Calculated properties

BiFeO3 (space group P4mm), +0.8% biaxial strain in the (001) plane
functional: rev-vdW-DF2
largest on-site spin moment: 3.666 μ_B
elastic strain energy: 0.943 meV/atom
average in-plane normal stress (+ tensile, − compressive): 1.567 GPa
measured: unstrained BiFeO3 (R3c): ordered moment 3.8 μB (for Fe, approximate)

Zn₃InMnO₆ (space group Cm, monoclinic)
functional: r2SCAN
largest on-site spin moment: 3.610 μ_B

CuIn₂Al₃O₈ (space group Cm, monoclinic), (001) plane strained biaxially by +1.6%, remaining dimensions unchanged
functional: PBE
largest on-site spin moment: 0.100 μ_B
elastic strain energy: 6.335 meV/atom
average in-plane normal stress (+ tensile, − compressive): 5.395 GPa

Bi2FeAlSe6 (space group R3)
functional: BLYP
largest on-site spin moment: 3.391 μ_B

Co₄InP₁₀ (space group R3m, rhombohedral)
functional: PBE
largest on-site spin moment: 0.000 μ_B

AlFeO3 (space group R3c)
functional: HSE06
remark: not the ground state
largest on-site spin moment: 4.222 μ_B

SrGdO₂Br (space group Cmcm, orthorhombic)
functional: PBE+U
largest on-site spin moment: 6.840 μ_B

AgCo₇O₈ (space group R-3m, rhombohedral)
functional: AM05
largest on-site spin moment: 2.369 μ_B